formula & space group & functional & mean distance from S to its 3 nearest neighbours [Å] \\
\hline
SnGe3S2Te2 & Pm & PBE & 2.559 \\